With r2SCAN+U, we obtain for Mn2FeF6 (space group P42/mnm) an rms thermal displacement of Mn atoms parallel to c at 298 K of 0.084 Å, a u_rms of Mn perpendicular to c at 298 K of 0.097 Å, an rms thermal displacement of Fe atoms parallel to c at 298 K of 0.080 Å, a u_rms of Fe perpendicular to c at 298 K of 0.091 Å, an rms thermal displacement of F atoms parallel to c at 298 K of 0.102 Å and a u_rms of F perpendicular to c at 298 K of 0.128 Å.
With r2SCAN+U, we obtain for Mn2ZrSnO6 (manganese zirconium tin oxide) (space group R3) an rms thermal displacement of O atoms parallel to c at 298 K of 0.085 Å and a u_rms of O perpendicular to c at 298 K of 0.076 Å.
With r²SCAN, we obtain for Ca2HfSnN4 (space group P2/m) a root-mean-square displacement of tin atoms along a at 298 K of 0.063 Å, a √⟨u_b²⟩ of Sn at 298 K of 0.054 Å, an rms thermal displacement of Sn atoms parallel to c at 298 K of 0.067 Å, a root-mean-square displacement of nitrogen atoms along a at 298 K of 0.068 Å, a √⟨u_b²⟩ of N at 298 K of 0.065 Å and an rms thermal displacement of N atoms parallel to c at 298 K of 0.067 Å.
With r²SCAN, we obtain for CaPtIrO6 (space group P-31c) an rms thermal displacement of O atoms parallel to c at 298 K of 0.097 Å and a u_rms of O perpendicular to c at 298 K of 0.082 Å.
With r²SCAN, we obtain for Y2BaSi2O7F2 (space group P-1) a root-mean-square displacement of fluorine atoms along a at 298 K of 0.114 Å, a √⟨u_b²⟩ of F at 298 K of 0.104 Å and an rms thermal displacement of F atoms parallel to c at 298 K of 0.115 Å.
With r2SCAN+U, we obtain for Mn2CrTaO6 (manganese chromium tantalum oxide) (space group R3) an rms thermal displacement of O atoms parallel to c at 298 K of 0.081 Å and a u_rms of O perpendicular to c at 298 K of 0.073 Å.
With r2SCAN+rVV10, we obtain for Ba2P2S6 (space group P21/c) a root-mean-square displacement of barium atoms along a at 298 K of 0.119 Å, a √⟨u_b²⟩ of Ba at 298 K of 0.133 Å, an rms thermal displacement of Ba atoms parallel to c at 298 K of 0.113 Å, a root-mean-square displacement of phosphorus atoms along a at 298 K of 0.103 Å, a √⟨u_b²⟩ of P at 298 K of 0.110 Å and an rms thermal displacement of P atoms parallel to c at 298 K of 0.098 Å.
With r²SCAN, we obtain for La3CuO6 (space group P2/m) a root-mean-square displacement of lanthanum atoms along a at 298 K of 0.067 Å, a √⟨u_b²⟩ of La at 298 K of 0.073 Å, an rms thermal displacement of La atoms parallel to c at 298 K of 0.071 Å, a root-mean-square displacement of copper atoms along a at 298 K of 0.072 Å, a √⟨u_b²⟩ of Cu at 298 K of 0.059 Å and an rms thermal displacement of Cu atoms parallel to c at 298 K of 0.069 Å.
Calculations on AlZnON (space group Pca2_1) with r²SCAN yield a root-mean-square displacement of oxygen atoms along a at 298 K of 0.072 Å, a √⟨u_b²⟩ of O at 298 K of 0.065 Å, an rms thermal displacement of O atoms parallel to c at 298 K of 0.076 Å, a root-mean-square displacement of nitrogen atoms along a at 298 K of 0.063 Å, a √⟨u_b²⟩ of N at 298 K of 0.067 Å and an rms thermal displacement of N atoms parallel to c at 298 K of 0.063 Å.
Calculations on Ba2Zr7O16 (barium zirconium oxide) (space group R-3) with r²SCAN yield an rms thermal displacement of Ba atoms parallel to c at 298 K of 0.065 Å, a u_rms of Ba perpendicular to c at 298 K of 0.071 Å, an rms thermal displacement of Zr atoms parallel to c at 298 K of 0.055 Å, a u_rms of Zr perpendicular to c at 298 K of 0.060 Å, an rms thermal displacement of O atoms parallel to c at 298 K of 0.072 Å and a u_rms of O perpendicular to c at 298 K of 0.075 Å.
Calculations on Lu2WO6 (lutetium tungsten oxide) (space group P2/c) with r²SCAN yield a root-mean-square displacement of oxygen atoms along a at 298 K of 0.077 Å, a √⟨u_b²⟩ of O at 298 K of 0.075 Å and an rms thermal displacement of O atoms parallel to c at 298 K of 0.072 Å.
With r²SCAN, we obtain for M′-neodymium tantalate a root-mean-square displacement of neodymium atoms along a at 298 K of 0.062 Å, a √⟨u_b²⟩ of Nd at 298 K of 0.063 Å, an rms thermal displacement of Nd atoms parallel to c at 298 K of 0.061 Å, a root-mean-square displacement of tantalum atoms along a at 298 K of 0.058 Å, a √⟨u_b²⟩ of Ta at 298 K of 0.060 Å and an rms thermal displacement of Ta atoms parallel to c at 298 K of 0.053 Å.
With r²SCAN, we obtain for Hf2TiC3 (space group P-3m1) an rms thermal displacement of Hf atoms parallel to c at 298 K of 0.047 Å, a u_rms of Hf perpendicular to c at 298 K of 0.044 Å, an rms thermal displacement of Ti atoms parallel to c at 298 K of 0.050 Å, a u_rms of Ti perpendicular to c at 298 K of 0.057 Å, an rms thermal displacement of C atoms parallel to c at 298 K of 0.058 Å and a u_rms of C perpendicular to c at 298 K of 0.058 Å.
Calculations on ZnBiO2F (space group P4mm) with r2SCAN+rVV10 yield an rms thermal displacement of F atoms parallel to c at 298 K of 0.096 Å and a u_rms of F perpendicular to c at 298 K of 0.168 Å.
Calculations on Na2CuSbS3 (space group P21/c) with r²SCAN yield a root-mean-square displacement of sodium atoms along a at 298 K of 0.154 Å, a √⟨u_b²⟩ of Na at 298 K of 0.196 Å, an rms thermal displacement of Na atoms parallel to c at 298 K of 0.159 Å, a root-mean-square displacement of copper atoms along a at 298 K of 0.164 Å, a √⟨u_b²⟩ of Cu at 298 K of 0.140 Å and an rms thermal displacement of Cu atoms parallel to c at 298 K of 0.127 Å.
With r2SCAN+rVV10, we obtain for Ba5OSe4 (space group I4) an rms thermal displacement of Ba atoms parallel to c at 298 K of 0.111 Å, a u_rms of Ba perpendicular to c at 298 K of 0.129 Å, an rms thermal displacement of O atoms parallel to c at 298 K of 0.129 Å, a u_rms of O perpendicular to c at 298 K of 0.218 Å, an rms thermal displacement of Se atoms parallel to c at 298 K of 0.113 Å and a u_rms of Se perpendicular to c at 298 K of 0.109 Å.
With r²SCAN, we obtain for Cr4AlB6 (chromium aluminum boride) (space group Cmmm) a root-mean-square displacement of chromium atoms along a at 298 K of 0.050 Å, a √⟨u_b²⟩ of Cr at 298 K of 0.051 Å, an rms thermal displacement of Cr atoms parallel to c at 298 K of 0.049 Å, a root-mean-square displacement of aluminum atoms along a at 298 K of 0.067 Å, a √⟨u_b²⟩ of Al at 298 K of 0.052 Å and an rms thermal displacement of Al atoms parallel to c at 298 K of 0.069 Å.
Calculations on Sr9Ni7O21 (strontium nickel oxide) (space group R-3c) with r2SCAN+U yield an rms thermal displacement of Sr atoms parallel to c at 298 K of 0.085 Å, a u_rms of Sr perpendicular to c at 298 K of 0.078 Å, an rms thermal displacement of Ni atoms parallel to c at 298 K of 0.070 Å, a u_rms of Ni perpendicular to c at 298 K of 0.072 Å, an rms thermal displacement of O atoms parallel to c at 298 K of 0.084 Å and a u_rms of O perpendicular to c at 298 K of 0.090 Å.
With r2SCAN+U, we obtain for Sr6YCrB6O18 (space group R-3) an rms thermal displacement of B atoms parallel to c at 298 K of 0.073 Å, a u_rms of B perpendicular to c at 298 K of 0.078 Å, an rms thermal displacement of O atoms parallel to c at 298 K of 0.084 Å and a u_rms of O perpendicular to c at 298 K of 0.093 Å.
With r2SCAN+U, we obtain for CuFeO5P (space group Pnma) a root-mean-square displacement of phosphorus atoms along a at 298 K of 0.068 Å, a √⟨u_b²⟩ of P at 298 K of 0.062 Å, an rms thermal displacement of P atoms parallel to c at 298 K of 0.058 Å, a root-mean-square displacement of oxygen atoms along a at 298 K of 0.091 Å, a √⟨u_b²⟩ of O at 298 K of 0.090 Å and an rms thermal displacement of O atoms parallel to c at 298 K of 0.079 Å.
With r²SCAN, we obtain for CuScS2 (space group Pnma) a root-mean-square displacement of copper atoms along a at 298 K of 0.123 Å, a √⟨u_b²⟩ of Cu at 298 K of 0.126 Å, an rms thermal displacement of Cu atoms parallel to c at 298 K of 0.109 Å, a root-mean-square displacement of scandium atoms along a at 298 K of 0.089 Å, a √⟨u_b²⟩ of Sc at 298 K of 0.084 Å and an rms thermal displacement of Sc atoms parallel to c at 298 K of 0.090 Å.
Calculations on CsAuSe3 (cesium gold selenide) (space group C2/c) with r2SCAN+rVV10 yield a root-mean-square displacement of cesium atoms along a at 298 K of 0.198 Å, a √⟨u_b²⟩ of Cs at 298 K of 0.174 Å, an rms thermal displacement of Cs atoms parallel to c at 298 K of 0.182 Å, a root-mean-square displacement of gold atoms along a at 298 K of 0.142 Å, a √⟨u_b²⟩ of Au at 298 K of 0.164 Å and an rms thermal displacement of Au atoms parallel to c at 298 K of 0.160 Å.
With r2SCAN+U, we obtain for MnVO4 (manganese vanadium oxide) (space group Imma) a root-mean-square displacement of manganese atoms along a at 298 K of 0.055 Å, a √⟨u_b²⟩ of Mn at 298 K of 0.057 Å, an rms thermal displacement of Mn atoms parallel to c at 298 K of 0.091 Å, a root-mean-square displacement of vanadium atoms along a at 298 K of 0.064 Å, a √⟨u_b²⟩ of V at 298 K of 0.059 Å and an rms thermal displacement of V atoms parallel to c at 298 K of 0.066 Å.
Calculations on NiMgGeO4 (space group Imma) with r2SCAN+U yield a root-mean-square displacement of germanium atoms along a at 298 K of 0.053 Å, a √⟨u_b²⟩ of Ge at 298 K of 0.054 Å, an rms thermal displacement of Ge atoms parallel to c at 298 K of 0.054 Å, a root-mean-square displacement of oxygen atoms along a at 298 K of 0.066 Å, a √⟨u_b²⟩ of O at 298 K of 0.067 Å and an rms thermal displacement of O atoms parallel to c at 298 K of 0.067 Å.
With r²SCAN, we obtain for Na2HPO4 (space group P21/c) a root-mean-square displacement of sodium atoms along a at 298 K of 0.130 Å, a √⟨u_b²⟩ of Na at 298 K of 0.120 Å, an rms thermal displacement of Na atoms parallel to c at 298 K of 0.134 Å, a root-mean-square displacement of hydrogen atoms along a at 298 K of 0.156 Å, a √⟨u_b²⟩ of H at 298 K of 0.150 Å and an rms thermal displacement of H atoms parallel to c at 298 K of 0.158 Å.
With r²SCAN, we obtain for RbOH·H2O (space group Cmc2_1) a root-mean-square displacement of hydrogen atoms along a at 298 K of 0.183 Å, a √⟨u_b²⟩ of H at 298 K of 0.196 Å and an rms thermal displacement of H atoms parallel to c at 298 K of 0.191 Å.
Calculations on KCu2NbS4 (space group Ama2) with r²SCAN yield a root-mean-square displacement of niobium atoms along a at 298 K of 0.119 Å, a √⟨u_b²⟩ of Nb at 298 K of 0.132 Å, an rms thermal displacement of Nb atoms parallel to c at 298 K of 0.094 Å, a root-mean-square displacement of sulfur atoms along a at 298 K of 0.159 Å, a √⟨u_b²⟩ of S at 298 K of 0.157 Å and an rms thermal displacement of S atoms parallel to c at 298 K of 0.122 Å.
With r2SCAN+U, we obtain for CuCo2P2O8 (space group P-1) a root-mean-square displacement of phosphorus atoms along a at 298 K of 0.066 Å, a √⟨u_b²⟩ of P at 298 K of 0.071 Å, an rms thermal displacement of P atoms parallel to c at 298 K of 0.071 Å, a root-mean-square displacement of oxygen atoms along a at 298 K of 0.088 Å, a √⟨u_b²⟩ of O at 298 K of 0.089 Å and an rms thermal displacement of O atoms parallel to c at 298 K of 0.093 Å.
Calculations on magnesium thiogallate (space group R-3m) with r2SCAN+rVV10 yield an rms thermal displacement of Mg atoms parallel to c at 298 K of 0.129 Å, a u_rms of Mg perpendicular to c at 298 K of 0.110 Å, an rms thermal displacement of Ga atoms parallel to c at 298 K of 0.115 Å, a u_rms of Ga perpendicular to c at 298 K of 0.095 Å, an rms thermal displacement of S atoms parallel to c at 298 K of 0.113 Å and a u_rms of S perpendicular to c at 298 K of 0.100 Å.
With r²SCAN, we obtain for Ca2V2O9 (space group C2/c) a root-mean-square displacement of calcium atoms along a at 298 K of 0.121 Å, a √⟨u_b²⟩ of Ca at 298 K of 0.101 Å, an rms thermal displacement of Ca atoms parallel to c at 298 K of 0.108 Å, a root-mean-square displacement of vanadium atoms along a at 298 K of 0.096 Å, a √⟨u_b²⟩ of V at 298 K of 0.096 Å and an rms thermal displacement of V atoms parallel to c at 298 K of 0.104 Å.
Calculations on CrNb2S6 (chromium niobium sulfide) (space group C2/m) with r2SCAN+rVV10 yield a root-mean-square displacement of chromium atoms along a at 298 K of 0.098 Å, a √⟨u_b²⟩ of Cr at 298 K of 0.076 Å, an rms thermal displacement of Cr atoms parallel to c at 298 K of 0.098 Å, a root-mean-square displacement of niobium atoms along a at 298 K of 0.121 Å, a √⟨u_b²⟩ of Nb at 298 K of 0.090 Å and an rms thermal displacement of Nb atoms parallel to c at 298 K of 0.129 Å.
With r2SCAN+U, we obtain for Tl2Ni(SO4)2·6H2O (space group P2_1/c) a root-mean-square displacement of oxygen atoms along a at 298 K of 0.169 Å, a √⟨u_b²⟩ of O at 298 K of 0.161 Å and an rms thermal displacement of O atoms parallel to c at 298 K of 0.166 Å.